Calculated properties

Compound  Symmetry  System  Method  WF [eV]
TiPtSi2  Pmn21  (100) facet, 6.0 Å film  DFT (LDA)  4.68